The (011) surface of NaRuO3 [Pnma] was studied in DFT-r2SCAN (remark: perhaps lowered by a distortion), where its γ_surf equals 1.12 J m-2.
Mo3Co2C [P4132] was studied in DFT-r2SCAN (remark: the magnetic order is undecided), where its site magnetic moment (max.) equals 1.74 Bohr magnetons, its saturation magnetization equals 0.50 T, its unsigned degree of spin polarisation at E_F equals 44 % and its lowest energy among non-FM spin configurations, referenced to FM equals 4 meV per magnetic atom.